First-principles data

[HSE06] interstitial H atom close to the interface of HfO₂/SiO₂ with Si₀.₇₅Ge₀.₂₅(001) pseudomorphically strained to Si, 0.1 Å into the Si0.75Ge0.25 from interface 1, the upper (001) face of Si0.75Ge0.25 against SiO2, bonded to 1 Ge + 1 Si at charge +1, bonded to 1 Si at charge -1 (remark: one site in one model; this method missed its lab check): trap energy ET − EV for the 0/-1 transition, with respect to the Si₀.₇₅Ge₀.₂₅ valence band = 0.70 eV, EC − Et (0/-1, Si₀.₇₅Ge₀.₂₅) = 0.21 eV, (0/-1) charge transition level above the VBM of amorphous SiO₂ = 4.92 eV, CTL (0/-1) depth below the a-SiO₂ CBM = 2.55 eV, (0/-1) charge transition level above the VBM of amorphous HfO₂ = 4.16 eV, CTL (0/-1) depth below the a-HfO₂ CBM = 1.40 eV
[TASK] germanium vacancy close to the interface between SiO₂ and Si₀.₇₅Ge₀.₂₅(001) strained to the Si lattice constant, 4.7 Å into the Si0.75Ge0.25 from interface 2, at a site bonded to 1 Ge + 3 Si (remark: one site in one model; one charge is only metastable; a nearby site is lower; a lower state of another sort isn't counted; the same calculation in HSE06 missed its lab check): trap energy ET − EV for the +1/0 transition, with respect to the Si₀.₇₅Ge₀.₂₅ valence band = -0.24 eV
[r2SCAN] C on Si's site with added H near the interface of pseudomorphic Si0.75Ge0.25 on Si(001), 3.4 Å into the Si0.75Ge0.25 from interface 1 (remark: one site in one model; the same calculation in HSE06 missed its lab check): trap energy ET − EV for the 0/-1 transition, with respect to the Si₀.₇₅Ge₀.₂₅ valence band = 0.52 eV